Crystal & System & Functional & Remark & Ionisation energy I measured to the upper of the slab's two vacuum levels [eV] & Ionization energy of the surface with the lower vacuum level [eV] & Electron affinity of the surface with the higher vacuum level [eV] & Electron affinity (EA) on the lower-vacuum-level side [eV] & Theoretical band gap E$_g$ (counting any surface states) [eV] \\
\hline
T-phase (P42/nmc) HfO$_2$ (001) film with 6 layers of metal ions and vacuum on both sides & indexed on a 3.6 × 3.6 × 5.2 Å cell, with 4 H2O taken up on each face per 25 Å² cell & r2SCAN+rVV10 & not checked against measurements; the film left that phase as it relaxed, and what it became depends on the search; some molecules are loosely bound and turn easily; sensitive to the arrangement of H; the k-mesh can miss a band edge & 7.02 & 5.75 & 2.26 & 0.99 & 4.76 \\